Computed values

Ta3Nb3CN2 in P3 / r2SCAN / DOS within ~0.4 eV of EF 0.312 states/eV per atom / energy relative to the composition-weighted average of TaNbN and TaNbC in their P31m forms -25.24 meV/atom
CaCdZn4Ge2 in R-3m, Zn_Ge^{0} center, 32 atoms per supercell / PBE / DOS within ~0.4 eV of EF 0.336 states/eV per atom
CrFeB4 in P-6m2 / LDA / DOS within ~0.4 eV of EF 0.473 states/eV per atom
TiMoN2 in P-6m2 / LDA / DOS within ~0.4 eV of EF 0.478 states/eV per atom
WHf3Se8 in Pmm2 / LDA / DOS within ~0.4 eV of EF 0.452 states/eV per atom
NbWMo2S8 in Pmm2 / revPBE (remark: doubtful) / DOS within ~0.4 eV of EF 0.242 states/eV per atom
Heusler TiAlRu2 in Fm-3m, Ag_Ru center, 1 of 16 replaced / r2SCAN (remark: doubtful: the average over energy may be far from the value at the Fermi level itself, and can even change the other way) / DOS within ~0.4 eV of EF 0.523 states/eV per atom
Nb2InC MAX phase, Cd_In center, x_Cd = 25% / r2SCAN / DOS within ~0.4 eV of EF 0.406 states/eV per atom
BaPtP in P213, K_Ba center, 1 of 8 replaced / LDA / DOS within ~0.4 eV of EF 0.393 states/eV per atom
PtNiSiGe in P21 / rev-vdW-DF2 / DOS within ~0.4 eV of EF 0.311 states/eV per atom
Zr4Al2CS in P-3m1, N_C center, 1 of 4 replaced / PBEsol / DOS within ~0.4 eV of EF 0.451 states/eV per atom
Ti2V4TaNbSi8 in Amm2 / AM05 / DOS within ~0.4 eV of EF 0.613 states/eV per atom